Computed values

Calculations on NbPdSi (niobium palladium silicide) in P21/m with DFT-r2SCAN yield a mean net atomic charge of Nb from Bader analysis of 1.14 e, a mean net atomic charge of Pd from Bader analysis of -0.91 e and a mean net atomic charge of Si from Bader analysis of -0.23 e.
With DFT-r2SCAN, we obtain for Pd3Cd in I4/mmm a mean net atomic charge of Pd from Bader analysis of -0.18 e and a mean net atomic charge of Cd from Bader analysis of 0.54 e.
With DFT-r2SCAN, we obtain for La3CuO6 in P2/m a mean net atomic charge of La from Bader analysis of 2.12 e, a mean net atomic charge of Cu from Bader analysis of 1.22 e and a mean net atomic charge of O from Bader analysis of -1.26 e.
With DFT-r2SCAN, we obtain for La2NiPN in P21/m a mean net atomic charge of La from Bader analysis of 1.63 e, a mean net atomic charge of Ni from Bader analysis of -0.14 e, a mean net atomic charge of P from Bader analysis of -1.45 e and a mean net atomic charge of N from Bader analysis of -1.67 e.
Calculations on CrVWO6 (chromium vanadium tungsten oxide) in P-31c with r2SCAN+U yield a mean net atomic charge of Cr from Bader analysis of 1.86 e, a mean net atomic charge of V from Bader analysis of 2.05 e, a mean net atomic charge of W from Bader analysis of 3.19 e and a mean net atomic charge of O from Bader analysis of -1.18 e.
Calculations on LaPt3AuB in P6/mmm with DFT-r2SCAN yield a mean net atomic charge of La from Bader analysis of 1.73 e, a mean net atomic charge of Pt from Bader analysis of -0.54 e, a mean net atomic charge of Au from Bader analysis of -0.43 e and a mean net atomic charge of B from Bader analysis of 0.33 e.
Calculations on YHfCu2Ga2 intermetallic in P-6m2 with DFT-r2SCAN yield a mean net atomic charge of Y from Bader analysis of 1.69 e, a mean net atomic charge of Hf from Bader analysis of 1.52 e, a mean net atomic charge of Cu from Bader analysis of -0.83 e and a mean net atomic charge of Ga from Bader analysis of -0.77 e.
With DFT-r2SCAN, we obtain for Cu6MnTaS8 (copper manganese tantalum sulfide) in P-4m2 a mean net atomic charge of Cu from Bader analysis of 0.53 e, a mean net atomic charge of Mn from Bader analysis of 1.09 e, a mean net atomic charge of Ta from Bader analysis of 1.86 e and a mean net atomic charge of S from Bader analysis of -0.77 e.
Calculations on Sc3Rh2Al intermetallic in P4/mmm with DFT-r2SCAN yield a mean net atomic charge of Sc from Bader analysis of 1.51 e, a mean net atomic charge of Rh from Bader analysis of -1.73 e and a mean net atomic charge of Al from Bader analysis of -1.06 e.
Calculations on Cs2RbMgCl5 in Immm with r2SCAN+rVV10 yield a mean net atomic charge of Cs from Bader analysis of 0.85 e, a mean net atomic charge of Rb from Bader analysis of 0.89 e, a mean net atomic charge of Mg from Bader analysis of 1.74 e and a mean net atomic charge of Cl from Bader analysis of -0.87 e.
Calculations on ScZrN (scandium zirconium nitride) in P-6m2 with DFT-r2SCAN yield a mean net atomic charge of Sc from Bader analysis of 1.53 e, a mean net atomic charge of Zr from Bader analysis of 0.40 e and a mean net atomic charge of N from Bader analysis of -1.93 e.
With DFT-r2SCAN, we obtain for Ta4CoP (tantalum cobalt phosphide) in P4/mcc a mean net atomic charge of Ta from Bader analysis of 0.71 e, a mean net atomic charge of Co from Bader analysis of -1.38 e and a mean net atomic charge of P from Bader analysis of -1.46 e.
With r2SCAN+rVV10, we obtain for C6H4N4S in Pbcn a mean net atomic charge of C from Bader analysis of 0.50 e, a mean net atomic charge of H from Bader analysis of 0.49 e, a mean net atomic charge of N from Bader analysis of -1.32 e and a mean net atomic charge of S from Bader analysis of 0.31 e.
With DFT-r2SCAN, we obtain for La2PtCuSn4 in Amm2 a mean net atomic charge of La from Bader analysis of 1.52 e, a mean net atomic charge of Pt from Bader analysis of -1.47 e, a mean net atomic charge of Cu from Bader analysis of -0.47 e and a mean net atomic charge of Sn from Bader analysis of -0.27 e.
With DFT-r2SCAN, we obtain for Pb5O4(SO4) in P21/c a mean net atomic charge of Pb from Bader analysis of 1.32 e, a mean net atomic charge of S from Bader analysis of 4.03 e and a mean net atomic charge of O from Bader analysis of -1.33 e.
With DFT-r2SCAN, we obtain for BiRhTe (bismuth rhodium telluride) in P213 a mean net atomic charge of Bi from Bader analysis of 0.48 e, a mean net atomic charge of Rh from Bader analysis of -0.36 e and a mean net atomic charge of Te from Bader analysis of -0.12 e.
Calculations on Sr5Ni2 intermetallic in C2/c with DFT-r2SCAN yield a mean net atomic charge of Sr from Bader analysis of 0.96 e and a mean net atomic charge of Ni from Bader analysis of -2.39 e.
Calculations on CaMgCuGe2 (calcium magnesium copper germanide) in I-4m2 with DFT-r2SCAN yield a mean net atomic charge of Ca from Bader analysis of 1.41 e, a mean net atomic charge of Mg from Bader analysis of 1.56 e, a mean net atomic charge of Cu from Bader analysis of -0.32 e and a mean net atomic charge of Ge from Bader analysis of -1.32 e.
With DFT-r2SCAN, we obtain for Nb5Ga13 intermetallic in Cmmm a mean net atomic charge of Nb from Bader analysis of 0.75 e and a mean net atomic charge of Ga from Bader analysis of -0.29 e.
Calculations on Sc2OsZn intermetallic in P4/mmm with DFT-r2SCAN yield a mean net atomic charge of Sc from Bader analysis of 1.52 e, a mean net atomic charge of Os from Bader analysis of -1.98 e and a mean net atomic charge of Zn from Bader analysis of -1.05 e.
Calculations on CsHIBr in Pm with r2SCAN+rVV10 yield a mean net atomic charge of Cs from Bader analysis of 0.85 e, a mean net atomic charge of H from Bader analysis of 0.20 e, a mean net atomic charge of I from Bader analysis of -0.57 e and a mean net atomic charge of Br from Bader analysis of -0.48 e.
Calculations on Cd(H2PO3)2·H2O in P-1 with r2SCAN+rVV10 yield a mean net atomic charge of Cd from Bader analysis of 1.47 e, a mean net atomic charge of H from Bader analysis of 0.25 e, a mean net atomic charge of P from Bader analysis of 3.66 e and a mean net atomic charge of O from Bader analysis of -1.47 e.
Calculations on Pb2TcBr8 in C2/m with r2SCAN+rVV10 yield a mean net atomic charge of Pb from Bader analysis of 1.17 e, a mean net atomic charge of Tc from Bader analysis of 1.41 e and a mean net atomic charge of Br from Bader analysis of -0.47 e.
Calculations on C4H9N in P21/c with r2SCAN+rVV10 yield a mean net atomic charge of C from Bader analysis of 0.17 e, a mean net atomic charge of H from Bader analysis of 0.05 e and a mean net atomic charge of N from Bader analysis of -1.10 e.